{"compound": "ZnO", "method": "r2SCAN", "effective mass of electrons [m0]": 0.20, "experiment": "electron mass 0.26 m_e"}
{"compound": "Sr2GaTaO6", "space_group": "I4/m", "method": "r2SCAN", "ion-clamped dielectric constant": 4.17, "wavenumber of the lowest optical phonon at the Γ point [1/cm]": 18, "highest optical phonon frequency for q → 0 including the nonanalytic term [1/cm]": 854, "mean infrared-active phonon frequency [1/cm]": 191}